DFT results

crystal; symmetry; system; method; result
Sr2MgIn3; Cm; -; DFT-PBEsol; density of states within about 0.2 eV of the Fermi energy 0.422 states/eV per atom
Al₃Cu₃Ir₂; P3m1; -; DFT-r2SCAN; density of states within about 0.2 eV of the Fermi energy 0.313 states/eV per atom
Al₂CoY; Cmcm; -; DFT-PBEsol; "density of states within about 0.2 eV of the Fermi energy 0.744 states/eV per atom; Hill shear modulus 48.08 GPa; VRH-averaged elastic modulus E 123.5 GPa; ν_H 0.285; polycrystalline longitudinal sound velocity 5.723 km s⁻¹; shear sound speed (polycrystalline) 3.139 km s⁻¹"
Ti₂S₃; R3̄; [112̄0] axis strained uniaxially by +1.5%; r²SCAN+D3(BJ)-ATM; "density of states within about 0.2 eV of the Fermi energy 0.582 states/eV per atom; strain energy E_s 1.800 meV atom⁻¹; uniaxial stress (tension positive) 2.117 GPa"